DFT results

r2SCAN+U predicts that triclinic Cu2 Fe3 O24 P6 Sn1 in P1 has a nearest neighbours (P–O) of 1.51 Å, a nearest neighbours (Fe–O) of 1.90 Å, a nearest neighbours (Sn–O) of 1.98 Å and a nearest neighbours (Cu–O) of 1.99 Å.
r2SCAN gives Sr3IrO6 in P21/c an electrons per atom (filled shells, Ir 5d) of 6.0, a band centre from the valence band top (filled shells, Ir 5d) of -4.93 eV, an electrons per atom (filled shells, O 2p) of 5.1 and a band centre from the valence band top (filled shells, O 2p) of -2.42 eV.
r2SCAN predicts that RbAg(HF2)2 in I222 has a computed least direct gap of 3.40 eV.
r2SCAN+U gives triclinic Mn1 Ni2 O6 Sb1 in P1 an electron mass (at 14° from c) of 2.1 m_e, an electron mass (at 8° from [11−1]) of 4.2 m_e and an electron mass (at 21° from the normal to the ac plane) of 26 m_e.